Computed values

| Compound | Symmetry | Functional | Energy of formation [eV/atom] | experimental value |
|---|---|---|---|---|
| CsYTe2 | R-3m | r2SCAN | -1.7 | - |
| LiPt2 | P-3m1 | r2SCAN+rVV10 | -0.4 | - |
| Mg3HfSn4I18 | P3 | HSE06 | -0.8 | - |
| EuCu18In9Ga7HfO36 | P3m1 | r2SCAN | -1.5 | - |
| LiGaGeO4 | I-4 | r2SCAN | -2.0 | - |
| La13Ir3O24 | R-3 | HSE06 | -3.0 | - |
| Cs3Ga3C16 | P6/mmm | r2SCAN+rVV10 | -0.1 | - |
| K2MgS2 | Ibam | r2SCAN+rVV10 | -1.5 | - |
| Cr4O5F2 | C2/c | r2SCAN+U+rVV10 | -2.4 | - |
| Ba2CoO4 | P21/c | r2SCAN+U | -2.3 | - |
| Y10Ga2TeS7 | Pm | PBEsol | -1.8 | - |
| Pb2OIF | Cmme | vdW-DF3-opt2 | -1.5 | - |
| Mn2Co3Ga | Cmmm | r2SCAN | -0.2 | - |
| Hf7Au6Al2N5 | Cm | r2SCAN | -0.9 | - |
| CsDySeS | R3m | r2SCAN+rVV10 | -2.1 | - |
| Ta2C | P-3m1 | r2SCAN | -0.6 | Ta2C (cph metal sublattice): formation enthalpy -210 kJ/mol (298 K) |